Simulation summary

RuRhNi2 in I-4m2 by BLYP => density of states within about 0.2 eV of the Fermi level 1.092 states/eV per atom, mean Fermi velocity 3.381 10⁵ m/s
Fe3RhPd2 in Cmmm by MS1 => density of states within about 0.2 eV of the Fermi level 0.768 states/eV per atom, spin polarisation near the Fermi level -44.80 %, largest spin moment on one atom 3.132 μB
CrRh3 in P-6m2, (11-20) facet, film thickness 8.0 Å by r²SCAN => density of states within about 0.2 eV of the Fermi level 1.214 states/eV per atom
ScPtAgZn, thin film exposing the (110) face, thickness ≈ 9 Å, Au substituted for the outermost Ag by r²SCAN (remark: doubtful) => density of states within about 0.2 eV of the Fermi level 0.445 states/eV per atom
CoPt3Ni2 in C2/m by r²SCAN => density of states within about 0.2 eV of the Fermi level 0.904 states/eV per atom, spin polarisation near the Fermi level -64.85 %, largest spin moment on one atom 2.155 μB
Hf2CSe MAX phase, (11-20) facet, film thickness 6.8 Å by PBEsol => density of states within about 0.2 eV of the Fermi level 0.625 states/eV per atom
PtNiSi in P4/nmm, (100) facet, film thickness 12.4 Å by PBEsol => density of states within about 0.2 eV of the Fermi level 0.319 states/eV per atom
Sc3IrRh2Sn3 in P-62m by HSE06 => density of states within about 0.2 eV of the Fermi level 0.514 states/eV per atom
ordered ZrIn0.5Al0.5 in I4/mmm, (100) facet, film thickness 8.6 Å by optPBE-vdW => density of states within about 0.2 eV of the Fermi level 0.970 states/eV per atom
Hf3Zn2 in P4/mmm, (101) facet, film thickness 6.3 Å by HSE06 => density of states within about 0.2 eV of the Fermi level 0.719 states/eV per atom
TiV5 in Cmmm, (100) facet, film thickness 6.4 Å by r2SCAN+D3(BJ) => density of states within about 0.2 eV of the Fermi level 1.585 states/eV per atom
Sc2CoSi2 in P4/mbm, (100) facet, film thickness 9.1 Å by r2SCAN+rVV10 => density of states within about 0.2 eV of the Fermi level 0.713 states/eV per atom
IrIn2O6 in Pnnm, (001) facet, film thickness 8.7 Å by PBEsol => density of states within about 0.2 eV of the Fermi level 0.536 states/eV per atom
Zr2Ni7 in C2/m by PBEsol => density of states within about 0.2 eV of the Fermi level 0.853 states/eV per atom
Ta8Co in I4/mmm, (110) surface, 13.5 Å film by r²SCAN => density of states within about 0.2 eV of the Fermi level 0.901 states/eV per atom
Ti2VSi2Ge in Cmmm, (100) facet, film thickness 10.6 Å by LDA => density of states within about 0.2 eV of the Fermi level 0.694 states/eV per atom
ZrIr2Zn in Fm-3m, (110) facet, film thickness 8.9 Å by rev-vdW-DF2 => density of states within about 0.2 eV of the Fermi level 0.453 states/eV per atom
LaNi2Ga in P63/mmc, (10-10) facet, film thickness 10.8 Å by PBEsol (remark: doubtful) => density of states within about 0.2 eV of the Fermi level 0.730 states/eV per atom
Ni2SeTe2 in P-1, (001) facet, film thickness 19.9 Å by HSE06 => density of states within about 0.2 eV of the Fermi level 0.457 states/eV per atom
Hf3Cr2N5 in I4/mmm, (001) facet, film thickness 10.9 Å by r²SCAN => density of states within about 0.2 eV of the Fermi level 0.313 states/eV per atom, spin polarisation near the Fermi level 17.44 %, largest spin moment on one atom 2.893 μB
body-centered cubic Sr by WC => density of states within about 0.2 eV of the Fermi level 0.840 states/eV per atom, mean Fermi velocity 3.486 10⁵ m/s
Y3PTe2 in P-3m1, (10-10) facet, film thickness 10.7 Å by AM05 => density of states within about 0.2 eV of the Fermi level 0.591 states/eV per atom
Sc2SbSe in Pmmn by PBEsol => density of states within about 0.2 eV of the Fermi level 0.501 states/eV per atom, shear modulus (Hill average) 46.23 GPa, Young's modulus (Hill average) 115.7 GPa, Poisson's ratio (Hill average) 0.251, longitudinal speed of sound in a polycrystal 5.097 km/s, transverse speed of sound in a polycrystal 2.940 km/s
CaInF6 in Fm-3m by HSE06 => density of states within about 0.2 eV of the Fermi level 1.342 states/eV per atom
Nb6Ni7, thin film exposing the (10-11) face, ~8 Å thick by HSE06 => density of states within about 0.2 eV of the Fermi level 0.755 states/eV per atom
IrCo2Ni2Al5 in P4mm, (110) facet, film thickness 8.2 Å by PBEsol => density of states within about 0.2 eV of the Fermi level 0.498 states/eV per atom, largest spin moment on one atom 0.000 μB
MgSc2Br6 in C2/m, two-dimensional (2D) nanosheet, number of layers: 1 by r2SCAN+D3(BJ) => density of states within about 0.2 eV of the Fermi level 0.649 states/eV per atom
HfCoGe in Pnma, (001) facet, film thickness 14.2 Å by vdW-DF-C09 => density of states within about 0.2 eV of the Fermi level 0.870 states/eV per atom
Mg2NiGa3, thin film exposing the (010) face, with a thickness of about 8 Å, orientation given in the ordered crystal's own axes by PBEsol (remark: doubtful) => density of states within about 0.2 eV of the Fermi level 0.393 states/eV per atom
AgSnBi in R-3m, (11-20) surface, 9.0 Å film by HSE06 => density of states within about 0.2 eV of the Fermi level 0.349 states/eV per atom
Sr4RhAg, (010) film, about 14 Å thick (on the ordered crystal's own axes), with La for the outermost Sr by r²SCAN => density of states within about 0.2 eV of the Fermi level 0.828 states/eV per atom
IrPt2S6 in C2/m, sheet, 2 layers by LDA => density of states within about 0.2 eV of the Fermi level 0.436 states/eV per atom